Formula & Case & Functional & Remark & Core-level Si 2p3/2 binding energy (from the vacuum level of the adsorbate-free surface, calibrated to one measured line) [eV] \\
\hline
OH-terminated amorphous InGaZnO$_{4}$ (6.9 OH nm⁻²) & Si atom (in H8NSi3; bonded to 3 H and N; one of 2 alike) of reacted trisilylamine (split into H8NSi3 (on O) and H (on Ga)), adsorbed at an areal density of 0.86/nm² & r2SCAN ΔSCF on r2SCAN+rVV10 geometries & its lab check passed, but had no case like this; one small patch, and a learned potential made the glass; the surface is metastable, as it has a lower form; other products may be lower & 105.93 \\